| Formula | Space group | Theory | Result | measured |
|---|---|---|---|---|
| tetragonal Ba2ScTaO6 | #123 | PBEsol | ρ 7.171 g/cm3; avg. NN distance rNN 2.163 Å; lattice parameter a 4.085 Å; lattice parameter c 8.279 Å; ⟨d⟩ from the Sc site to its 6 NNs 2.092 Å | - |
| rhombohedral In4Au3P7 | #160 | PBE | ρ 6.215 g/cm3; avg. NN distance rNN 2.484 Å; lattice parameter a 4.116 Å; lattice parameter c 69.21 Å; ⟨d⟩ from the Au site to its 4 NNs 2.445 Å | - |
| tetragonal PbZrO3 | #87 | PBEsol | ρ 6.798 g/cm3; avg. NN distance rNN 2.023 Å; lattice parameter a 13.07 Å; lattice parameter c 3.962 Å; ⟨d⟩ from the Zr site to its 4 NNs 2.010 Å | PbZrO3 (Pbam): density = 8.3 g/cm³ |
| rhombohedral AuAgHg6 | #166 | PBE | ρ 12.20 g/cm3; avg. NN distance rNN 2.956 Å; lattice parameter a 4.594 Å; lattice parameter c 33.71 Å; average distance from the Hg site to its first coordination shell 3.499 Å | - |